compound & space group & case & theory & remark & result \\
\hline
CuTi3N2 & P6_3/mmc & - & a learned potential, on slabs that it relaxed and DFT didn't & - & area-weighted surface energy of the Wulff shape (MLIP-relaxed slabs, no DFT relaxation) 2.09 J/m2; fractional contribution of the dominant facet family to the Wulff surface area, using MLFF-relaxed rather than DFT-relaxed slabs 48 %; flatness of the equilibrium crystal shape from slabs relaxed with a machine-learning potential rather than DFT 1; elongation of the Wulff construction from slabs optimized with a machine learning interatomic potential but not with DFT 1.08; sphericity Ψ of the Wulff construction from slabs optimized with a machine-learned interatomic potential and not with DFT 0.93 \\
Li5SbTe & I4_1md & - & r²SCAN+rVV10 & - & crystal density 3.41 g/cm3; atomization energy per atom 2.81 eV per atom \\
CoScO3 perovskite & - & - & TASK & - & computed TASK lowest direct band gap minus fundamental band gap 0.01 eV \\
AgCuZnGeS4 & I-4 & - & HSE06 & - & formation energy from the elements -0.5 eV per atom \\
BeTe & P6_3mc & H_i & r²SCAN, against HSE06's band edges & - & E_C − E_D 2.08 eV; deepest defect level measured from the nearest band edge 0.82 eV; acceptor level above the VBM 0.82 eV; defect formation energy of interstitial hydrogen in the +1 charge state for E_F at the top of the valence band 1.60 eV \\
L12 Mn3Ge & Pm-3m & - & r2SCAN & - & volume 14 Å3/atom \\
Be2InAsTe2 & Cmc2_1 & - & r²SCAN+rVV10 & - & total magnetic moment per atom 0.0 μB per atom \\
CdCl2 & P42/mnm & - & r²SCAN+rVV10 & - & average electron effective mass 0.33 m₀ \\
Zr3TaN4(100) surface & Pm-3m & - & PBEsol & - & surface formation energy 1.6 J/m2 \\
SrTi3O7 & Cm & - & r2SCAN & - & total magnetic moment per atom 0.0 μB per atom \\
OsIrSiP7(100) surface & Pc & - & r2SCAN & may be polar & surface formation energy 1.5 J/m2 \\
Na6Ta4O13 & P2_1 & - & HSE06 & - & volume 12 Å3/atom \\
TbIr2P(301) surface & Pnma & - & r2SCAN & - & work function φ 4.0 eV \\
RbTa9C9 & P4/mmm & - & r2SCAN & - & bulk modulus B 197 GPa \\
(NO2)7Pd(NO)(PF6)8 & Cm & - & HSE06+D3 & - & computed E_g^SOC 2.85 eV; crystal density 2.65 g/cm3; energy relative to competing phases 21 meV/atom \\
La2PbBi & R-3m & - & r²SCAN+rVV10 & - & formation energy from the elements -1.0 eV per atom \\
AgCSO3F3 & R-3 & - & r²SCAN+rVV10 & - & total magnetic moment per atom 0.0 μB per atom \\
Ga(NH3)(NH2)F2 & Aem2 & - & r²SCAN+rVV10 & - & volume 8 Å3/atom \\
YNi3B2 & P6/mmm & - & r2SCAN & - & formation energy from the elements -0.5 eV per atom \\
SiPSe & P21/c & - & r2SCAN & - & r2SCAN electronic dielectric constant 6.95 \\
MoSi7Se8S7F & P1 & - & HSE06 & - & computed band gap 2.4 eV \\
HgMoTe2 & P-6m2 & - & optB86b-vdW & - & total magnetic moment per atom 0.0 μB per atom \\
Sc6Ni3Zn2 & I4/mmm & H_i & r2SCAN & - & interstitial hydrogen binding energy 1.09 eV; effective volume of one added hydrogen atom 1.3 Å^3; difference in total cell magnetic moment (with minus without one interstitial H atom) -0.80 Bohr magnetons \\
LaMgCo4 & F-43m & - & r2SCAN & - & total magnetic moment per atom 0.9 μB per atom \\
CrBe31C16(211) surface & I-43m & - & r2SCAN & - & surface formation energy 2.4 J/m2 \\
Zn2GaAlAs2S2 & Pm & - & r2SCAN & - & bulk modulus B 74 GPa \\
BeCN2 & P2_1/c & Ne_i & the study of a defect (r²SCAN, against HSE06's band edges) & - & defect formation energy at mid-gap under the most favorable growth conditions 3.89 eV; formation energy of the interstitial with the Fermi level at midgap, referenced to the pure element 3.89 eV \\
Pb2Ir2O7 & Fd-3m & (211) surface & r2SCAN & may be polar & surface formation energy 1.4 J/m2 \\
KPb2BiSe2S2 & C2/m & - & r²SCAN+rVV10 & - & crystal density 6.51 g/cm3; energy relative to competing phases 17 meV/atom; atomization energy per atom 3.45 eV per atom \\
Ba2CuO3 & Immm & - & r²SCAN+rVV10 & - & volume 17 Å3/atom \\
Y5Si3 & P6_3/mcm & - & r2SCAN & - & equilibrium crystal shape (ECS) elongation 1; flatness of the Wulff construction 1.25; area fraction of the dominant facet family in the Wulff shape 26 %; ⟨γ⟩_Wulff 1.31 J/m2; nanoparticle formation energy (size 5 nm) -0.534 eV per atom; equilibrium crystal shape (ECS) sphericity Ψ 0.97 \\
C14 HfAl2 & P63/mmc & (21-30) surface & PBEsol & - & work function φ 4.1 eV \\